Computed values

optB88-vdW gives the point defect V(Se)× (site 2 of 7) in W₃NbSSe₇ (space group Pm, No. 6) (relative to the pure elements, supercell of 24 atoms) (remark: doubtful: it includes the strain energy of another functional's geometry) a formation energy of 3.06 eV.
optPBE-vdW predicts that a (010)-oriented film of NbW₂TiO₈ (roughly 10 angstroms thick, using the ordered phase's crystallographic axes, outermost oxygen atoms replaced by sulfur) has a theoretical band gap of 0.00 eV.